When the reaction O-H* + BCl3 → O-BCl2* + HCl on a-Si2N2O with NH2, OH and NH surface densities of 1.7, 3.4 and 3.4 nm⁻² (lateral cell area 1.18 nm², under 10 Pa of gas) is calculated with transition-state theory on ωB97M-V//r2SCAN+rVV10 (remark: r2SCAN+rVV10 missed its lab check on sticking probabilities; a lower path may exist; a proton moves first, over the path's highest saddle; includes a surface proton's move; its edge-sharing tetrahedra may be unusually reactive; one patch of a glass that a learned potential made; the slab has a lower form), the Arrhenius activation energy of the reaction from the adsorbed state (250 °C) is 0.26 eV and the log10 of the rate constant of the reaction from the adsorbed state in s⁻¹ (250 °C) is 10.8.